First-principles data

formula; space group; case; method; atomic volume [Å^3/atom]
MgZn₂O₃; Cmc2₁, no. 36; Cmc21 order with 33% unlike pairs; PBEsol; 12